Simulation summary

We ran optB88-vdW//r²SCAN+rVV10 on H2 adsorbed on methylated amorphous SiO2 (a model of SiOCH), with 2.8 Si-CH3 and 1.4 OH per nm², carrying the product of Ru(chd)(CO)3 → Ru(chd)(CO)2* + CO (1.45 nm² of surface per supercell) (remark: not checked against measurements; one patch of a glass that a learned potential made; the slab may have a lower form) and found that its energy of molecular adsorption, with negative values meaning bound is -0.12 eV.
When MoCl5 adsorbed on a full inhibitor layer of p-toluidine (bound by toluidine → C7H8N* + ½ H2; 2.0 per nm²) on W (110), bare (1.48 nm² of surface per supercell) is calculated with r²SCAN+rVV10 (remark: not checked against measurements; the adsorbed precursor is ionized, so this holds only at about one per cell), the energy of molecular adsorption, with negative values meaning bound is -3.10 eV.
When tricarbonyl(1,3-cyclohexadiene)ruthenium adsorbed on a-Si3N4 with 4.3 NH2/nm² and 4.3 NH/nm² (1.16 nm² of surface per supercell) is calculated with r²SCAN+rVV10 (remark: not checked against measurements; one patch of a glass that a learned potential made; the slab has a lower form), the energy of molecular adsorption, with negative values meaning bound is -0.80 eV.
We ran rev-vdW-DF2//r²SCAN+rVV10 on bis(ethylbenzene)molybdenum adsorbed on a full inhibitor layer of acetylacetone (enol) (bound by Hacac + OH* → C5H7O2* + H2O; 3.6 per nm²), less one molecule per cell, on amorphous Al2O3 film surface with an areal OH density of 7.2/nm² (1.11 nm² of surface per supercell) (remark: not checked against measurements; crowded by its periodic images; one patch of a glass that a learned potential made; the slab has a lower form) and found that its energy of molecular adsorption, with negative values meaning bound is -0.65 eV.
When tetrakis(tert-butoxo)hafnium adsorbed on a full inhibitor layer of trimethoxy(propyl)silane (bound by Si(nPr)(OMe)3 + H* → SiC5H13O2* + CH4O; 2.5 per nm²), less one molecule per cell, on amorphous HfO2 film surface with an areal OH density of 6.7/nm² (1.19 nm² of surface per supercell) is calculated with ωB97M-V//r²SCAN+rVV10 (remark: not checked against measurements; crowded by its periodic images; one patch of a glass that a learned potential made), the energy of molecular adsorption, with negative values meaning bound is -1.29 eV.
When WF6 adsorbed on Ru (0001), bare (1.01 nm² of surface per supercell) is calculated with RPBE//r²SCAN+rVV10 (remark: not checked against measurements), the energy of molecular adsorption, with negative values meaning bound is 0.95 eV.
We ran r²SCAN+rVV10 on H2O adsorbed on a full inhibitor layer of 3-hexyne (bound by hexyne → C6H9* + ½ H2; 2.7 per nm²) on bare Cu(111) (1.48 nm² cell) (remark: this method missed its lab check on layers' densities and losses) and found that its energy of molecular adsorption, with negative values meaning bound is -0.40 eV.
When tricarbonyl(trimethylenemethane)ruthenium adsorbed on a full inhibitor layer of butanal (bound by butanal → C4H7O* + ½ H2; 5.9 per nm²), less one molecule per cell, on bare Mo(110) (1.54 nm² cell) is calculated with r²SCAN+rVV10 (remark: not checked against measurements), the energy of molecular adsorption, with negative values meaning bound is -0.38 eV.
We ran optB88-vdW//r²SCAN+rVV10 on MoCl5 adsorbed on a full inhibitor layer of acetylacetone (enol) (bound by Hacac → C5H7O2* + ½ H2; 3.4 per nm²) on bare TiN(100) (1.78 nm² cell) (remark: not checked against measurements; the adsorbed precursor is ionized, so this holds only at about one per cell) and found that its energy of molecular adsorption, with negative values meaning bound is -2.14 eV.